Simulation summary

Calculations on La2PbTiO6 in R-3 with rSCAN (remark: doubtful: it includes the strain energy of another functional's geometry) yield a formation enthalpy of -3.11 eV/atom.
Calculations on RbAgSi2 in P4/mmm with GGA-PBEsol yield a formation enthalpy of 0.58 eV/atom.
With AM05, we obtain for TiNiRu5 in P4/mmm (remark: doubtful: it includes the strain energy of another functional's geometry) a formation enthalpy of 0.28 eV/atom.
Calculations on Mg3SSe2 in Immm with PBEsol+D3(BJ) (remark: doubtful: it includes the strain energy of another functional's geometry) yield a formation enthalpy of -1.39 eV/atom.
Calculations on NbRhCo4 in F-43m with MACE-MPA-0 (machine-learned potential) yield a formation enthalpy of -0.16 eV/atom.
Calculations on Hf2CN in Pmma with r²SCAN+SOC yield a formation enthalpy of -1.39 eV/atom.
With PET-OMat-S (machine-learned potential), we obtain for Pd2Ni3In3 in P-62m a formation enthalpy of -0.14 eV/atom.
With GGA-PBEsol, we obtain for ZrAuAl2 in P4/mmm a formation enthalpy of -0.61 eV/atom.
With MACE-MPA-0+D3(BJ) (machine-learned potential), we obtain for HfZr2O6 in P-31m a formation enthalpy of -3.50 eV/atom.
Calculations on VSnS2Te2 in P3m1 with r²SCAN (remark: doubtful: it includes the strain energy of another functional's geometry) yield a formation enthalpy of -0.48 eV/atom.
Measurements on LaNi3Cu2 (P6/mmm) find a formation enthalpy of -128.3 kJ/mol (298 K). With r²SCAN, we obtain for LaNi3Cu2 in P6/mmm a formation enthalpy of -0.22 eV/atom.
With r²SCAN+D3(BJ)-ATM, we obtain for In4GaN5 in Immm a formation enthalpy of 0.01 eV/atom.